Simulation summary

crystal	space group	system	functional	remark	result
TiPt2CuAl2	P2/m	-	GGA-PBEsol	-	formation enthalpy -0.50 eV/atom
(0001)-oriented CaMg3Cu3 surface	P6_3/m, #176	8.4 Å thick	r2SCAN+D3(BJ)-ATM	doubtful	D(E) averaged from about 0.2 eV below to about 0.2 eV above EF 0.440 states/eV per atom
Zr3V2C5	R-3m, #166	neutral vacancy on the Zr sublattice (v_Zr) (site 1 of 2), calculated in a cell of 40 atoms	GGA-PBEsol	-	D(E) averaged from about 0.4 eV below to about 0.4 eV above EF 0.399 states/eV per atom
MgLaPt	P4/nmm	Ir substituting for Pt, 1 in 8	optB88-vdW	-	D(E) averaged from about 0.4 eV below to about 0.4 eV above EF 0.680 states/eV per atom
YAu2Ga2	I4/mmm	(100) surface, 7.9 Å film	r²SCAN	-	work function 4.20 eV
Sn4SbP2	R-3m, #166	substitutional In on the Sn site (In_Sn) (6-fold site), on 1 of 16 sublattice sites	GGA-PBEsol	doubtful	D(E) averaged from about 0.4 eV below to about 0.4 eV above EF 0.392 states/eV per atom
strontium triarsenide	C2/m, #12	-	r2SCAN+SOC	-	D(E) averaged from about 0.4 eV below to about 0.4 eV above EF 0.086 states/eV per atom
AsP3	R3	neutral As vacancy, 36-atom cell	HSE	-	calculated widest gap in the density of states around EF 0.838 eV; calculated electronic gap between occupied and empty levels 0.000 eV
(110)-oriented TiNi4 surface	I4/m, #87	15.9 Å thick	r2SCAN+rVV10	-	D(E) averaged from about 0.2 eV below to about 0.2 eV above EF 1.135 states/eV per atom
(100)-oriented WAg surface	Cmme, #67	6.3 Å thick	HSE	-	calculated energy gap 0.00 eV
Ti2NbVO8	Imm2	(100) surface, 9.8 Å film	HSE	-	total magnetic moment per atom 0.17 μB per atom
Mo	-	(001) film, about 8 Å thick	vdW-DF3-opt2	-	work function 4.47 eV
(100)-oriented SrSnS2 surface	P2_1/m, #11	8.4 Å thick	DFT-LDA	doubtful: it includes the strain energy of another functional's geometry	surface formation energy 0.66 J/m^2
Fe4CoNi3Pt4	Imm2, #44	-	r²SCAN	-	formation enthalpy -0.20 eV/atom
V2TiO5	Cmcm, #63	-	HSE12	-	total magnetic moment per atom 0.50 μB per atom
FeIrGa	P-62m	-	PBEsol+DMFT	-	maximum dynamically screened moment of a d shell in the paramagnetic state 2.310 Bohr magnetons; largest instantaneous d-shell moment m_inst 2.630 Bohr magnetons
Mg7CuSi4	P-1, #2	two dopants in close proximity	PBEsol+D3(BJ)	-	D(E) averaged from about 0.4 eV below to about 0.4 eV above EF 0.278 states/eV per atom
FeCo2	R3m	neutral Co vacancy (6-fold site), 24-atom cell	DFT-LDA	-	D(E) averaged from about 0.4 eV below to about 0.4 eV above EF 1.230 states/eV per atom; spin polarization around the Fermi energy -38.63 %; net magnetic moment of the simulation cell (spin only) 42.38 Bohr magnetons; largest on-site spin moment 2.701 Bohr magnetons
(11-20)-oriented Sr2RhZn surface	R3m, #160	6.5 Å thick	PBEsol+DMFT	-	maximum dynamically screened moment of a d shell in the paramagnetic state 0.035 Bohr magnetons; largest instantaneous d-shell moment m_inst 0.906 Bohr magnetons; quasiparticle mass enhancement 1/Z 1.023
CsRbHOCl	Cm	-	r²SCAN	-	hole conductivity effective mass (directional harmonic mean) 2.382 mₑ
Na3Sr3La3OF17	P1, #1	-	HSE	-	calculated widest gap in the density of states around EF 4.051 eV; calculated electronic gap between occupied and empty levels 3.732 eV; largest on-site spin moment 0.911 Bohr magnetons
(010)-oriented Pd2Au3Sn2 surface	C2/m, #12	5.2 Å thick	GGA-PBEsol	-	calculated energy gap 0.00 eV
In3Bi3S8	R-3m, #166	substitutional Pb on the In site (Pb_In) (6-fold site), on 1 of 6 sublattice sites	r²SCAN	-	substitution energy E_sub -0.33 eV
NiAl7	Fm-3m	Si substituting for Al (next to 12 Al), 1 in 28	r²SCAN	-	D(E) averaged from about 0.4 eV below to about 0.4 eV above EF 0.399 states/eV per atom
(10-10)-oriented CaCu2Si surface	P6_3/mmc, #194	7.0 Å thick	HSE	doubtful: it includes the strain energy of another functional's geometry	surface formation energy 1.24 J/m^2
K2AsHF6	P1, #1	neutral vacancy on the F sublattice (V_F) (site 2 of 6), calculated in a cell of 30 atoms	DD-r2SCANH	-	calculated widest gap in the density of states around EF 6.396 eV; calculated electronic gap between occupied and empty levels 6.396 eV; net magnetic moment of the simulation cell (spin only) 1 Bohr magnetons; largest on-site spin moment 0.450 Bohr magnetons
NaRhSe2	R3m, #160	-	GGA-PBEsol	-	Hill shear modulus 22.98 GPa; polycrystalline Young's modulus (Hill) 61.10 GPa; stiffness matrix element C11 120.3 GPa; stiffness matrix element C12 45.95 GPa
BiSb3Se6	P2_1/m, #11	-	MS1	-	calculated energy gap 0.49 eV
TiPtSe3Te	P3m1	Rh substituting for Pt, 1 in 4	r2SCAN+D3(BJ)	-	cell parameter a 3.706 Å; c-axis lattice parameter 11.44 Å; average distance from the dopant site to its 6 nearest neighbors 2.548 Å; change in cell volume per atom -1.170 %
YIrPtSi2	P4/nmm	(100) surface, 8.2 Å film	optB88-vdW	doubtful: it includes the strain energy of another functional's geometry	surface formation energy 1.83 J/m^2
(110)-oriented anti-post-perovskite V3PN surface	-	5.9 Å thick	r²SCAN	-	work function 3.90 eV
WCr4	I4/m, #87	neutral W-on-Cr antisite (W_Cr), calculated in a cell of 25 atoms	HSE	-	D(E) averaged from about 0.4 eV below to about 0.4 eV above EF 0.428 states/eV per atom